Crystal, Space group, Theory, Formation energy [eV per atom]
Ag₄FCl₃, "P4/mmm, tetragonal", PBEsol, -0.5